Simulation summary

formula & case & method & remark & ΔBE(O 1s) relative to the O mean in the defect-free film [eV] \\
\hline
underdense amorphous InGaZnO₄ of density 5.24 g/cm³ & O atom (neighbours Ga at 1.86 Å (which has 4 O), Zn at 1.94 Å (4 O), In at 2.21 Å (6 O)), defect-free, quenched sample 5 & HSE06 ΔSCF on r2SCAN geometries & not checked against measurements; a learned potential made the glass & -0.08 \\